Computed values

crystal  symmetry  case  theory  remark  result
iridium  Fm3̄m  copper as a solute on the (111) face, unreconstructed, with the B step (close-packed, with a triangular microfacet), on the vicinal (332) surface with terraces 12.5 Å wide, one Cu per 8.1 Å of step, relative to Cu in place of a top-layer Ir atom in the terrace's middle  RPBE on rescaled PBEsol geometries  not checked against measurements  site energy E_site of an impurity substituting for a host Ir atom in the step-edge row -0.42 eV; relative energy of the solute on a first-layer Ir lattice site at the base of the step 0.42 eV; E_site (solute adatom attached to the step, μ_Ir = E_bulk per atom) -0.31 eV; terrace adatom site energy E_site (bulk reference for the extra host Ir atom) 0.16 eV
metallic silver  Fm3̄m  N interstitial at the (111) coherent twin boundary, relative to its lowest site in the bulk  RPBE on rescaled r²SCAN geometries (VASP)  not checked against measurements  E_seg (1.1 Å from the fault midplane, coordinated by 6 Ag) -0.082 eV
elemental silicon  P6₃/mmc  O_Si at the (0001) I3 (T2) stacking fault, charge 0, relative to its site in the bulk  HSE06 on r²SCAN geometries (VASP)  not checked against measurements  site energy at 1.2 Å from the fault center (hexagonal stacking) 0.020 eV; relative energy of the site with local cubic stacking at a distance of 2.0 Å from the middle of the fault 0.000 eV